Computed values

Task: estimate the DFT (r2SCAN) result for an indium atom occupying an iron lattice site (In_{Fe}) (next to 3 Fe and 5 Si) in cubic Fe11Si5 (space group Pm-3m, No. 221) (4.55% In).
Answer: unit-cell parameter a 5.678 Å, mean dopant–neighbour distance over the 8 closest atoms 2.647 Å and change in average atomic volume 7.947 %

Q: What does PET-OMat-S (machine-learned potential) give for Sn substituting for Al (14-fold site) in LuMn4Al8 (space group C2/m) (1 in 16)?
A: The substitution energy E_sub is 0.72 eV.